| Compound | Space group | Method | Result |
|---|---|---|---|
| CaLa2O6Ti | P2_1/c | PBE0 | theoretical band gap 5.8 eV |
| Sr2TaSnO6 | Fm-3m | MACE-MPA-0 (machine-learned potential) | lowest optical phonon at the zone centre (negative if imaginary) -163.4 cm⁻¹ |